DFT results

| crystal | symmetry | system | experimental value | method | remark | electron affinity [eV] |
|---|---|---|---|---|---|---|
| In2SeS | P63mc | sheet, 1 layer | - | PBE+D3(BJ) | doubtful | 4.58 |
| gallium sesquioxide (Ga$_{2}$O$_{3}$) | - | (100)-oriented film, ~12 Å thick | - | GGA-PBE | - | 5.00 |
| trigonal MoSSe | P$\bar{3}$m1, no. 164 | isolated sheet, 2 layers thick | - | r2SCAN+D3(BJ) | doubtful | 5.17 |
| LT-TiPtGe (110) surface | - | t$_{film}$ = 4.2 Å | - | GGA-PBE | - | 4.15 |
| orthorhombic GeSiO$_{4}$ (110) surface | C222$_{1}$, no. 20 | t$_{film}$ = 15.2 Å | - | GGA-PBE | - | 4.30 |
| rhombohedral Al$_{2}$NP (11$\bar{2}$0) surface | R3m, no. 160 | t$_{film}$ = 5.2 Å | - | PBE+D3(BJ) | - | 4.36 |
| rhombohedral Al$_{2}$TeSe | R3m, no. 160 | isolated sheet, 1-layer slab | - | PBE+D3(BJ) | doubtful | 3.61 |
| NaLiSiH6 | F-43m | (110) surface, 7.5 Å film | - | LDA | - | 3.11 |
| cubic indium mononitride (InN) | F$\bar{4}$3m, no. 216 | (110)-oriented surface, t$_{film}$ = 8.9 Å | InN (P63mc): electron affinity = 5.8 eV (approximate value) | LDA | - | 5.16 |
| BiSbTe$_{3}$ | - | neutral bismuth antisite on the antimony site (Bi$_\text{Sb}$) in a sheet, supercell of 20 atoms | - | PBE+rVV10L | - | 4.29 |
| baddeleyite-type TiO2 | P21/c | (100) surface, 14.1 Å film | TiO2 (phase not stated): electron affinity = 4 eV | rev-vdW-DF2 | - | 5.58 |
| 2H-aluminum monophosphide (11$\bar{2}$0) surface | - | t$_{film}$ = 11.6 Å | - | WC | - | 4.04 |